Calculated properties

[MS-PBEl] PdSeO3, sheet: valence band maximum below the vacuum level = 4.78 eV